DFT results

Crystal  Space group  Theory  Result
Mg3Au2In3  #189  DFT-r2SCAN  In quadrupolar coupling constant C_Q (absolute value) 97.5 MHz; highest In NQR frequency 14.8 MHz
Sr2VMoO6  #10  r²SCAN+U  mean atomic volume 12.2 Å³ per atom
Ra3In2O6  #139  DFT-r2SCAN  mean atoms-in-molecules (AIM) charge on Ra 1.58 e; mean atoms-in-molecules (AIM) charge on In 1.81 e; mean atoms-in-molecules (AIM) charge on O -1.39 e
C11H15ClN2O2  #11  r²SCAN+rVV10  zz component of the Cl electric-field-gradient tensor in its principal axis system 35.1 ×10²¹ V/m²; (V_xx − V_yy)/V_zz at the Cl site 0.13; Cl quadrupolar coupling constant C_Q (absolute value) 69.4 MHz; highest Cl NQR frequency 34.8 MHz